Calculated properties

[G0W0+BSE] Ca4N2ClI (P-6m2), -2% uniaxial strain along [11-20]: Eb (lowest direct exciton) = 0.645 eV, energy of the first bright exciton = 3.287 eV, refractive index at λ = 589 nm from the Bethe–Salpeter equation = 2.305
[r2SCAN+D3(BJ)] Bi4As2Se3 (P-3m1): hole effective mass (harmonic mean over directions) = 0.268 m_0